When rhombohedral intermetallic Ru2CoNiPt4 (R-3m, no. 166) is calculated with PBEsol, the total magnetic moment per atom is 0.48 μ_B/atom.